DFT results

crystal	symmetry	system	method	phonon frequency below which 50% of the heat is carried [cm⁻¹]	phonon frequency below which 90% of the heat is carried [cm⁻¹]
Sr2AlO3F	P4/nmm	at 600 K	r2SCAN	95	487
monoclinic Na2Sb4O7	C2/c	at 300 K	r2SCAN	29	167